When Sc2AlB6 (space group #55) is calculated with r2SCAN, the interband ε2 (0.5 eV) is 63, the interband ε2 (0.75 eV) is 47, the interband ε2 (1 eV) is 27, the interband ε2 (1.25 eV) is 18, the interband ε2 (1.5 eV) is 14 and the interband ε2 (2 eV) is 10.
When Eu2SnS4 (space group Pbam) is calculated with r²SCAN+rVV10, the electrons per atom (filled shells, S 3p) is 4.6 and the band centre from the Fermi level (filled shells, S 3p) is -3.37 eV.
We ran r2SCAN on Ca3(BO3)2 (space group P-1) and found that its elastic constant (C45) is 14.2 GPa, its elastic constant (C46) is -1.2 GPa and its elastic constant (C56) is -13.5 GPa.
When La8Ni2Ir (space group #12) is calculated with r2SCAN, the net moment is 0.1 μB/atom.
We ran r2SCAN on Ca(HF2)2 (space group #70) and found that its quadrupole coupling size (H) is 0.060 MHz, its highest NQR line (H) is 0.045 MHz, its field gradient Vzz (F) is 10.6 ×10²¹ V/m² and its field gradient's asymmetry (F) is 0.37.
We ran r2SCAN on Mg3Pt4In (space group #139) and found that its reflectance (450 nm) is 55 %, its reflectance (550 nm) is 54 %, its reflectance (633 nm) is 60 % and its reflectance (650 nm) is 61 %.
We ran r²SCAN+rVV10 shifted to the HSE06 gap on C4H8Br4Si (space group #114) and found that its refractive index at long wavelengths is 1.74, its electronic permittivity is 3.03, its refractive index at 589 nm is 1.77, its birefringence at long wavelengths is 0.004, its birefringence at 589 nm is 0.004 and its Abbe number is 41.
We ran r²SCAN+rVV10 on BaAg2SiTe2S2 (space group #5) and found that its gap slope with pressure is -94.1 meV/GPa, its theoretical gap slope with log volume is 3.27 eV, its theoretical least direct gap slope with log volume is 3.27 eV and its hydrostatic bulk modulus is 34.7 GPa.
When BaCuCrS3 (space group #11) is calculated with r2SCAN, the distance to the next valence band of its spin is 0.00 eV.
We ran r2SCAN on Ca2Pd4InSn (space group #164) and found that its nearest neighbours (Pd–In) is 2.73 Å, its nearest neighbours (Pd–Sn) is 2.73 Å and its nearest neighbours (Ca–Pd) is 2.96 Å.
When CaMgCdF6 (space group #102) is calculated with r2SCAN, the theoretical least direct gap is 5.91 eV.
When PbN2Cl2 (space group C2/m) is calculated with r²SCAN+rVV10, the electron mass (along b) is 0.45 m_e, the electron mass (along a) is 0.48 m_e and the electron mass (normal to the ab plane) is 6.3 m_e.
When HfNi9Zn2 (space group #123) is calculated with r2SCAN, the field gradient Vzz (Hf) is 0.95 ×10²¹ V/m², the field gradient's asymmetry (Hf) is 0.00, the quadrupole coupling size (Hf) is 77.3 MHz, the highest NQR line (Hf) is 16.6 MHz, the field gradient Vzz (Zn) is 0.18 ×10²¹ V/m² and the field gradient's asymmetry (Zn) is 0.00.
We ran r2SCAN on Zr3Cr2Mn7 (space group #166) and found that its site moments (Cr) is -2.88 μB.
We ran r2SCAN on K2AgAcF8 (space group P-1) and found that its hole mass (at 9° from a) is 24 m_e and its hole mass (at 11° from the normal to the ab plane) is 26 m_e.
We ran r2SCAN on Sc2ZrPdO (space group #123) and found that its mean Bader basin volume (Sc) is 11.5 Å³, its mean Bader basin volume (Zr) is 16.3 Å³, its mean Bader basin volume (Pd) is 32.5 Å³ and its mean Bader basin volume (O) is 10.8 Å³.